{"compound": "gas-phase reaction Rh(EtCp)(C2H4)2 + H2 → RhH(C2H4)2 + EtCpH", "method": "transition-state theory on ωB97M-V//PBE0-D3(BJ)", "remark": "not checked against measurements; oxidative addition wasn't searched", "decadic logarithm of the rate per molecule (s⁻¹) at T = 200 °C with 100 Pa of the co-reactant": -15.3, "decadic logarithm of the rate per molecule (s⁻¹) at T = 300 °C with 100 Pa of the co-reactant": -11.9, "decadic logarithm of the rate per molecule (s⁻¹) at T = 400 °C with 100 Pa of the co-reactant": -9.5}
{"compound": "gas-phase reaction HfCp2Me2 + NH3 → HfCp2Me(NH2) + CH4", "method": "transition-state theory on r²SCAN-D4//PBE0-D3(BJ)", "remark": "not checked against measurements; the barrier from the reactants' complex may be much higher", "decadic logarithm of the rate per molecule (s⁻¹) at T = 200 °C with 100 Pa of the co-reactant": -5.9, "decadic logarithm of the rate per molecule (s⁻¹) at T = 300 °C with 100 Pa of the co-reactant": -4.5, "decadic logarithm of the rate per molecule (s⁻¹) at T = 400 °C with 100 Pa of the co-reactant": -3.5}
{"compound": "gas-phase reaction Mg(iPr-amd)2 + H2O → Mg(OH)(iPr-amd) + HiPr-amd", "system": "iPr-amd: N,N'-diisopropylacetamidinato", "method": "transition-state theory on PBE0-D3(BJ)//ωB97M-V", "remark": "not checked against measurements; the saddle lies below the separated products; the reactants first form a complex; a lower saddle may have been missed; the barrier from the reactants' complex may be much higher", "decadic logarithm of the rate per molecule (s⁻¹) at T = 200 °C with 100 Pa of the co-reactant": 3.5, "decadic logarithm of the rate per molecule (s⁻¹) at T = 300 °C with 100 Pa of the co-reactant": 4.7, "decadic logarithm of the rate per molecule (s⁻¹) at T = 400 °C with 100 Pa of the co-reactant": 4.9}
{"compound": "gas-phase reaction Ir(hfac)(CO)2 + H2 → IrH(CO)2 + Hhfac", "system": "hfac: hexafluoroacetylacetonato", "method": "transition-state theory on r²SCAN-D4//ωB97M-V", "remark": "not checked against measurements; the saddle lies below the separated products; oxidative addition wasn't searched", "decadic logarithm of the rate per molecule (s⁻¹) at T = 200 °C with 100 Pa of the co-reactant": -9.9, "decadic logarithm of the rate per molecule (s⁻¹) at T = 300 °C with 100 Pa of the co-reactant": -6.2, "decadic logarithm of the rate per molecule (s⁻¹) at T = 400 °C with 100 Pa of the co-reactant": -3.6}
{"compound": "gas-phase reaction AsEt3 + HF → AsEt2F + C2H6", "method": "transition-state theory on CCSD(T)//PBE0-D3(BJ)", "remark": "not checked against measurements; the barrier from the reactants' complex may be much higher", "decadic logarithm of the rate per molecule (s⁻¹) at T = 200 °C with 100 Pa of the co-reactant": -21.0, "decadic logarithm of the rate per molecule (s⁻¹) at T = 300 °C with 100 Pa of the co-reactant": -16.8, "decadic logarithm of the rate per molecule (s⁻¹) at T = 400 °C with 100 Pa of the co-reactant": -13.8}
{"compound": "the gas-phase reaction CoCl2 + SiH4 → CoHCl + SiH3Cl", "method": "transition-state theory on PBE0-D3(BJ)", "remark": "not checked against measurements; the saddle lies below the separated products; oxidative addition wasn't searched", "decadic logarithm of the rate per molecule (s⁻¹) at T = 200 °C with 100 Pa of the co-reactant": -3.0, "decadic logarithm of the rate per molecule (s⁻¹) at T = 300 °C with 100 Pa of the co-reactant": -1.8, "decadic logarithm of the rate per molecule (s⁻¹) at T = 400 °C with 100 Pa of the co-reactant": -0.9}
{"compound": "gas-phase reaction Zr(OiPr)4 + HF → ZrF(OiPr)3 + iPrOH", "method": "transition-state theory on ωB97M-V//PBE0-D3(BJ)", "remark": "not checked against measurements; the reactants first form a complex; the barrier from the reactants' complex may be much higher", "decadic logarithm of the rate per molecule (s⁻¹) at T = 200 °C with 100 Pa of the co-reactant": 6.4, "decadic logarithm of the rate per molecule (s⁻¹) at T = 300 °C with 100 Pa of the co-reactant": 5.5, "decadic logarithm of the rate per molecule (s⁻¹) at T = 400 °C with 100 Pa of the co-reactant": 4.9}
{"compound": "gas-phase reaction GeMe4 + H2O → GeMe3(OH) + CH4", "method": "transition-state theory on r²SCAN-D4//PBE0-D3(BJ)", "remark": "not checked against measurements; the barrier from the reactants' complex may be much higher", "decadic logarithm of the rate per molecule (s⁻¹) at T = 200 °C with 100 Pa of the co-reactant": -17.5, "decadic logarithm of the rate per molecule (s⁻¹) at T = 300 °C with 100 Pa of the co-reactant": -13.8, "decadic logarithm of the rate per molecule (s⁻¹) at T = 400 °C with 100 Pa of the co-reactant": -11.2}
{"compound": "gas-phase reaction MoCl5 + NH3 → MoCl4(NH2) + HCl", "method": "transition-state theory on r²SCAN-D4//PBE0-D3(BJ)", "remark": "not checked against measurements; the barrier from the reactants' complex may be much higher", "decadic logarithm of the rate per molecule (s⁻¹) at T = 200 °C with 100 Pa of the co-reactant": 0.7, "decadic logarithm of the rate per molecule (s⁻¹) at T = 300 °C with 100 Pa of the co-reactant": 1.0, "decadic logarithm of the rate per molecule (s⁻¹) at T = 400 °C with 100 Pa of the co-reactant": 1.2}
{"compound": "the gas-phase reaction Mg(OMe)2 + NH3 → Mg(NH2)(OMe) + MeOH", "method": "transition-state theory on ωB97M(2)//PBE0-D3(BJ)", "remark": "not checked against measurements; the saddle lies below the separated products; the reactants first form a complex; the barrier from the reactants' complex may be much higher", "decadic logarithm of the rate per molecule (s⁻¹) at T = 200 °C with 100 Pa of the co-reactant": 1.7, "decadic logarithm of the rate per molecule (s⁻¹) at T = 300 °C with 100 Pa of the co-reactant": 2.8, "decadic logarithm of the rate per molecule (s⁻¹) at T = 400 °C with 100 Pa of the co-reactant": 3.6}
{"compound": "the gas-phase reaction AlH3(NEtMe2) + HF → AlH2F(NEtMe2) + H2", "method": "transition-state theory on ωB97M-V//PBE0-D3(BJ)", "remark": "not checked against measurements; the reactants first form a complex; the barrier from the reactants' complex may be much higher", "decadic logarithm of the rate per molecule (s⁻¹) at T = 200 °C with 100 Pa of the co-reactant": 2.4, "decadic logarithm of the rate per molecule (s⁻¹) at T = 300 °C with 100 Pa of the co-reactant": 2.3, "decadic logarithm of the rate per molecule (s⁻¹) at T = 400 °C with 100 Pa of the co-reactant": 2.3}
{"compound": "gas-phase reaction HfCp(NMe2)3 + NH3 → Hf(NH2)(NMe2)3 + CpH", "method": "transition-state theory on CCSD(T)//PBE0-D3(BJ)", "remark": "not checked against measurements; the barrier from the reactants' complex may be much higher", "decadic logarithm of the rate per molecule (s⁻¹) at T = 200 °C with 100 Pa of the co-reactant": -12.1, "decadic logarithm of the rate per molecule (s⁻¹) at T = 300 °C with 100 Pa of the co-reactant": -9.6, "decadic logarithm of the rate per molecule (s⁻¹) at T = 400 °C with 100 Pa of the co-reactant": -7.8}
{"compound": "gas-phase reaction SeH2 + NH3 → SeH(NH2) + H2", "method": "transition-state theory on CCSD(T)//PBE0-D3(BJ)", "remark": "not checked against measurements; the barrier from the reactants' complex may be much higher", "decadic logarithm of the rate per molecule (s⁻¹) at T = 200 °C with 100 Pa of the co-reactant": -32.0, "decadic logarithm of the rate per molecule (s⁻¹) at T = 300 °C with 100 Pa of the co-reactant": -25.9, "decadic logarithm of the rate per molecule (s⁻¹) at T = 400 °C with 100 Pa of the co-reactant": -21.6}
{"compound": "gas-phase reaction Sb(NEtMe)3 + H2O → Sb(NEtMe)2(OH) + HNEtMe", "method": "transition-state theory on CCSD(T)//PBE0-D3(BJ)", "remark": "not checked against measurements; the barrier from the reactants' complex may be much higher", "decadic logarithm of the rate per molecule (s⁻¹) at T = 200 °C with 100 Pa of the co-reactant": -1.1, "decadic logarithm of the rate per molecule (s⁻¹) at T = 300 °C with 100 Pa of the co-reactant": -0.5, "decadic logarithm of the rate per molecule (s⁻¹) at T = 400 °C with 100 Pa of the co-reactant": -0.1}
{"compound": "gas-phase reaction Sn(NMe2)4 + H2S → Sn(NMe2)3(SH) + HNMe2", "method": "transition-state theory on ωB97M-V//PBE0-D3(BJ)", "remark": "not checked against measurements; the reactants first form a complex; the barrier from the reactants' complex may be much higher", "decadic logarithm of the rate per molecule (s⁻¹) at T = 200 °C with 100 Pa of the co-reactant": 3.2, "decadic logarithm of the rate per molecule (s⁻¹) at T = 300 °C with 100 Pa of the co-reactant": 3.2, "decadic logarithm of the rate per molecule (s⁻¹) at T = 400 °C with 100 Pa of the co-reactant": 3.2}
{"compound": "gas-phase reaction SiMeCl3 + NH3 → SiCl3(NH2) + CH4", "method": "transition-state theory on CCSD(T)//PBE0-D3(BJ)", "remark": "not checked against measurements; the barrier from the reactants' complex may be much higher", "decadic logarithm of the rate per molecule (s⁻¹) at T = 200 °C with 100 Pa of the co-reactant": -21.4, "decadic logarithm of the rate per molecule (s⁻¹) at T = 300 °C with 100 Pa of the co-reactant": -17.2, "decadic logarithm of the rate per molecule (s⁻¹) at T = 400 °C with 100 Pa of the co-reactant": -14.3}
{"compound": "gas-phase reaction TiCp(OMe)3 + H2 → TiH(OMe)3 + CpH", "method": "transition-state theory on PBE0-D3(BJ)", "remark": "not checked against measurements", "decadic logarithm of the rate per molecule (s⁻¹) at T = 200 °C with 100 Pa of the co-reactant": -16.0, "decadic logarithm of the rate per molecule (s⁻¹) at T = 300 °C with 100 Pa of the co-reactant": -12.5, "decadic logarithm of the rate per molecule (s⁻¹) at T = 400 °C with 100 Pa of the co-reactant": -10.1}
{"compound": "gas-phase reaction Ir(iPr-amd)(C2H4)2 + NH3 → Ir(NH2)(C2H4)2 + HiPr-amd", "system": "iPr-amd: N,N'-diisopropylacetamidinato", "method": "transition-state theory on CCSD(T)//PBE0-D3(BJ)", "remark": "not checked against measurements; the saddle lies below the separated products; the barrier from the reactants' complex may be much higher", "decadic logarithm of the rate per molecule (s⁻¹) at T = 200 °C with 100 Pa of the co-reactant": -6.4, "decadic logarithm of the rate per molecule (s⁻¹) at T = 300 °C with 100 Pa of the co-reactant": -3.6, "decadic logarithm of the rate per molecule (s⁻¹) at T = 400 °C with 100 Pa of the co-reactant": -1.6}
{"compound": "gas-phase reaction Al(NEtMe)3 + NH3 → Al(NH2)(NEtMe)2 + HNEtMe", "method": "transition-state theory on ωB97M(2)//PBE0-D3(BJ)", "remark": "not checked against measurements; the saddle lies below the separated products; the reactants first form a complex; the barrier from the reactants' complex may be much higher", "decadic logarithm of the rate per molecule (s⁻¹) at T = 200 °C with 100 Pa of the co-reactant": 4.6, "decadic logarithm of the rate per molecule (s⁻¹) at T = 300 °C with 100 Pa of the co-reactant": 4.1, "decadic logarithm of the rate per molecule (s⁻¹) at T = 400 °C with 100 Pa of the co-reactant": 3.8}
{"compound": "gas-phase reaction RhCp(cod) + H2 → RhH(cod) + CpH", "system": "cod: 1,5-cyclooctadiene", "method": "transition-state theory on ωB97M-V//PBE0-D3(BJ)", "remark": "not checked against measurements; the saddle lies below the separated products; oxidative addition wasn't searched", "decadic logarithm of the rate per molecule (s⁻¹) at T = 200 °C with 100 Pa of the co-reactant": -14.1, "decadic logarithm of the rate per molecule (s⁻¹) at T = 300 °C with 100 Pa of the co-reactant": -11.0, "decadic logarithm of the rate per molecule (s⁻¹) at T = 400 °C with 100 Pa of the co-reactant": -8.8}
{"compound": "gas-phase reaction Mo(OMe)6 + H2O → Mo(OH)(OMe)5 + MeOH", "method": "transition-state theory on PBE0-D3(BJ)", "remark": "not checked against measurements; the barrier from the reactants' complex may be much higher", "decadic logarithm of the rate per molecule (s⁻¹) at T = 200 °C with 100 Pa of the co-reactant": -5.6, "decadic logarithm of the rate per molecule (s⁻¹) at T = 300 °C with 100 Pa of the co-reactant": -4.4, "decadic logarithm of the rate per molecule (s⁻¹) at T = 400 °C with 100 Pa of the co-reactant": -3.5}
{"compound": "gas-phase reaction Ir(hfac)(C2H4)2 + H2 → IrH(C2H4)2 + Hhfac", "system": "hfac: hexafluoroacetylacetonato", "method": "transition-state theory on r²SCAN-D4//PBE0-D3(BJ)", "remark": "not checked against measurements; the saddle lies below the separated products; oxidative addition wasn't searched", "decadic logarithm of the rate per molecule (s⁻¹) at T = 200 °C with 100 Pa of the co-reactant": -5.7, "decadic logarithm of the rate per molecule (s⁻¹) at T = 300 °C with 100 Pa of the co-reactant": -3.9, "decadic logarithm of the rate per molecule (s⁻¹) at T = 400 °C with 100 Pa of the co-reactant": -2.7}
{"compound": "gas-phase reaction Hf(MeCp)2Me(OMe) + HF → Hf(MeCp)2MeF + MeOH", "method": "transition-state theory on ωB97M-V//PBE0-D3(BJ)", "remark": "not checked against measurements; the reactants first form a complex; the barrier from the reactants' complex may be much higher", "decadic logarithm of the rate per molecule (s⁻¹) at T = 200 °C with 100 Pa of the co-reactant": 4.3, "decadic logarithm of the rate per molecule (s⁻¹) at T = 300 °C with 100 Pa of the co-reactant": 3.9, "decadic logarithm of the rate per molecule (s⁻¹) at T = 400 °C with 100 Pa of the co-reactant": 3.6}
{"compound": "gas-phase reaction Si(OiPr)4 + H2O → Si(OH)(OiPr)3 + iPrOH", "method": "transition-state theory on r²SCAN-D4//PBE0-D3(BJ)", "remark": "not checked against measurements; the barrier from the reactants' complex may be much higher", "decadic logarithm of the rate per molecule (s⁻¹) at T = 200 °C with 100 Pa of the co-reactant": -7.7, "decadic logarithm of the rate per molecule (s⁻¹) at T = 300 °C with 100 Pa of the co-reactant": -6.1, "decadic logarithm of the rate per molecule (s⁻¹) at T = 400 °C with 100 Pa of the co-reactant": -4.9}
{"compound": "gas-phase reaction AsEt3 + NH3 → AsEt2(NH2) + C2H6", "method": "transition-state theory on ωB97M-V//PBE0-D3(BJ)", "remark": "not checked against measurements; the barrier from the reactants' complex may be much higher", "decadic logarithm of the rate per molecule (s⁻¹) at T = 200 °C with 100 Pa of the co-reactant": -26.4, "decadic logarithm of the rate per molecule (s⁻¹) at T = 300 °C with 100 Pa of the co-reactant": -21.3, "decadic logarithm of the rate per molecule (s⁻¹) at T = 400 °C with 100 Pa of the co-reactant": -17.7}
{"compound": "gas-phase reaction InMe2(OiPr) + NH3 → InMe(NH2)(OiPr) + CH4", "method": "transition-state theory on PBE0-D3(BJ)", "remark": "not checked against measurements; the barrier from the reactants' complex may be much higher", "decadic logarithm of the rate per molecule (s⁻¹) at T = 200 °C with 100 Pa of the co-reactant": -6.8, "decadic logarithm of the rate per molecule (s⁻¹) at T = 300 °C with 100 Pa of the co-reactant": -5.3, "decadic logarithm of the rate per molecule (s⁻¹) at T = 400 °C with 100 Pa of the co-reactant": -4.2}
{"compound": "the gas-phase reaction Ta(NMe2)5 + H2 → TaH(NMe2)4 + HNMe2", "method": "transition-state theory on PBE0-D3(BJ)", "remark": "not checked against measurements", "decadic logarithm of the rate per molecule (s⁻¹) at T = 200 °C with 100 Pa of the co-reactant": -5.0, "decadic logarithm of the rate per molecule (s⁻¹) at T = 300 °C with 100 Pa of the co-reactant": -3.4, "decadic logarithm of the rate per molecule (s⁻¹) at T = 400 °C with 100 Pa of the co-reactant": -2.4}
{"compound": "gas-phase reaction PH2(tBu) + HF → PH2F + isobutane", "method": "transition-state theory on CCSD(T)//PBE0-D3(BJ)", "remark": "not checked against measurements; the barrier from the reactants' complex may be much higher", "decadic logarithm of the rate per molecule (s⁻¹) at T = 200 °C with 100 Pa of the co-reactant": -27.2, "decadic logarithm of the rate per molecule (s⁻¹) at T = 300 °C with 100 Pa of the co-reactant": -21.9, "decadic logarithm of the rate per molecule (s⁻¹) at T = 400 °C with 100 Pa of the co-reactant": -18.2}
{"compound": "the gas-phase reaction Ta(NtBu)(NEt2)3 + HF → Ta(NtBu)F(NEt2)2 + HNEt2", "method": "transition-state theory on ωB97M-V//PBE0-D3(BJ)", "remark": "not checked against measurements; the reactants first form a complex; the barrier from the reactants' complex may be much higher", "decadic logarithm of the rate per molecule (s⁻¹) at T = 200 °C with 100 Pa of the co-reactant": 5.4, "decadic logarithm of the rate per molecule (s⁻¹) at T = 300 °C with 100 Pa of the co-reactant": 4.8, "decadic logarithm of the rate per molecule (s⁻¹) at T = 400 °C with 100 Pa of the co-reactant": 4.4}
{"compound": "gas-phase reaction WCl4 + H2 → WHCl3 + HCl", "method": "transition-state theory on ωB97M(2)//PBE0-D3(BJ)", "remark": "not checked against measurements; oxidative addition wasn't searched", "decadic logarithm of the rate per molecule (s⁻¹) at T = 200 °C with 100 Pa of the co-reactant": -8.5, "decadic logarithm of the rate per molecule (s⁻¹) at T = 300 °C with 100 Pa of the co-reactant": -6.1, "decadic logarithm of the rate per molecule (s⁻¹) at T = 400 °C with 100 Pa of the co-reactant": -4.5}
{"compound": "gas-phase reaction SnEt4 + H2O → SnEt3(OH) + C2H6", "method": "transition-state theory on ωB97M(2)//PBE0-D3(BJ)", "remark": "not checked against measurements; the barrier from the reactants' complex may be much higher", "decadic logarithm of the rate per molecule (s⁻¹) at T = 200 °C with 100 Pa of the co-reactant": -13.6, "decadic logarithm of the rate per molecule (s⁻¹) at T = 300 °C with 100 Pa of the co-reactant": -10.7, "decadic logarithm of the rate per molecule (s⁻¹) at T = 400 °C with 100 Pa of the co-reactant": -8.6}
{"compound": "gas-phase reaction V(OtBu)4 + NH3 → V(NH2)(OtBu)3 + tBuOH", "method": "transition-state theory on PBE0-D3(BJ)", "remark": "not checked against measurements; the barrier from the reactants' complex may be much higher", "decadic logarithm of the rate per molecule (s⁻¹) at T = 200 °C with 100 Pa of the co-reactant": -6.7, "decadic logarithm of the rate per molecule (s⁻¹) at T = 300 °C with 100 Pa of the co-reactant": -5.1, "decadic logarithm of the rate per molecule (s⁻¹) at T = 400 °C with 100 Pa of the co-reactant": -4.0}